Computed values

Crystal & Space group & System & Functional & Cell volume per atom [Å³/atom] \\
\hline
Ti$_{3}$Co$_{2}$Ni & C2/c, no. 15 & -1.5% axial strain in the [001] direction & PBEsol & 12.9 \\